Simulation summary

TiMoO4F2 in P21/m, gap: HSE06, wavelength: 589, thickness: 500 | r2SCAN+rVV10 with independent particles and HSE06's gap, at 589 nm | refractive index at 589 nm (for photon energies below the direct gap): 2.22 | optical birefringence at λ = 589 nm (provided ħω is below the direct bandgap): 0.210
Rb4NaGeO3(NH)(NH2) in P-1, gap: HSE06, wavelength: 589, thickness: 500 | r2SCAN with independent particles and HSE06's gap, at 589 nm | refractive index at 589 nm (for photon energies below the direct gap): 1.68 | optical birefringence at λ = 589 nm (provided ħω is below the direct bandgap): 0.041